Simulation summary

According to GGA-PBEsol, V3Mn3Pb2 in P-6m2 has a total magnetic moment per atom of 0.31 μ_B/atom.
At the GGA-PBEsol level, Ag2MnCoO4 in P-3m1 (1 + 1 superlattice) shows a total magnetic moment per atom of 0.28 μ_B/atom.
According to vdW-DF2, a two-dimensional crystal of CoBr2 (cobaltous bromide) (two layers, parallel, Br over Br) has a total magnetic moment per atom of 1.00 μ_B/atom.
According to DFT-LDA, CoPt2Ni in Pmmm has a total magnetic moment per atom of 0.72 μ_B/atom.
According to GGA-PBE, a two-dimensional crystal of VTeSe has a total magnetic moment per atom of 0.32 μ_B/atom.
At the GGA-PBEsol level, MnCoPdNi in Pmmm shows a total magnetic moment per atom of 1.38 μ_B/atom.
According to GGA-PBE, Co2NiPtCu4 in P4mm (1 + 1 superlattice) has a total magnetic moment per atom of 0.50 μ_B/atom.
At the r²SCAN level, Co2PtCu in P2/m shows a total magnetic moment per atom of 1.04 μ_B/atom.
At the DFT-LDA level, Co2AuZn in C2/m shows a total magnetic moment per atom of 0.67 μ_B/atom.
According to LDA (VWN), a two-dimensional crystal of Ce2TeI2 (two layers, parallel, I over I) has a total magnetic moment per atom of 0.45 μ_B/atom.
At the r²SCAN level, Ni (nickel) shows a total magnetic moment per atom of 0.72 μ_B/atom. Measurements on it find a saturation moment per atom of 0.606 μB (fcc, 0 K).
According to r²SCAN, Mn6AgZnCN in P4mm (1 + 1 superlattice) has a total magnetic moment per atom of 1.96 μ_B/atom.
At the vdW-DF-C09 level, a two-dimensional crystal of CrPCl (two layers, parallel, P over Cl) shows a total magnetic moment per atom of 0.67 μ_B/atom.
According to GGA-PBEsol, Co2NiPtGe2Si2 in Pmm2 (1 + 1 superlattice) has a total magnetic moment per atom of 0.06 μ_B/atom.
At the GGA-PBEsol level, Sr2ScReO6 in Fm-3m (remark: doubtful) shows a total magnetic moment per atom of 0.06 μ_B/atom.
At the r²SCAN level, a two-dimensional crystal of CoI2 (cobaltous iodide) shows a total magnetic moment per atom of 1.00 μ_B/atom.